First-principles data

[r2SCAN+U+rVV10] NiCo2O6 (C2/m, #12): mean Bader basin volume (Ni) = 6.7 Å³, mean Bader basin volume (Co) = 6.7 Å³, mean Bader basin volume (O) = 11.4 Å³
[r2SCAN] KAu(IO3)4 (C2, #5): nearest neighbours (I–O) = 1.79 Å, nearest neighbours (Au–O) = 1.98 Å, nearest neighbours (K–O) = 2.76 Å